At the DFT (r2SCAN) level, Mn5Ge3 in P63/mcm shows a density of 7.30 g/cm³, an energy above competing phases of -32 meV/atom, a cohesive energy of 3.67 eV/atom and a states at Fermi level of 0.41 per eV per atom.
At the PBEsol+DMFT at 600 K level, MgMn6O12 in Cc shows a magnetic ions' share of the states at the poorer edge of the gap by DMFT, taken as 0 if there is no gap or a wide band sets it of 24 %.
At the DFT (r2SCAN) level, Sr4ScO5 in P-1 shows a volume of 15.5 Å³/atom.
At the r2SCAN+rVV10 level, MoNSeO7 in P-1 shows an energy of formation of -1.12 eV/atom.